{"compound": "Ag7Au3In2", "space_group": "#156", "method": "DFT-PBEsol", "electronic density of states near the Fermi level (within about 0.4 eV) [states/eV per atom]": 0.320}
{"compound": "Ti5Te8", "space_group": "C2/m", "system": "neutral Te vacancy (site 1 of 3), 26-atom cell", "method": "HSE12s", "electronic density of states near the Fermi level (within about 0.4 eV) [states/eV per atom]": 0.398}
{"compound": "AgAu2CoIn", "space_group": "#156", "system": "cobalt-site aluminum (Al_Co), 1/6 substitution", "method": "HISS", "electronic density of states near the Fermi level (within about 0.4 eV) [states/eV per atom]": 0.303, "spin polarization near the Fermi level [%]": -9.15, "maximum spin magnetic moment on a single atom [μ_B]": 2.638}
{"compound": "AgZn5", "space_group": "#189", "system": "neutral boron in an interstitial position (B_i), 36-atom host supercell", "method": "r2SCAN+rVV10", "electronic density of states near the Fermi level (within about 0.4 eV) [states/eV per atom]": 0.200}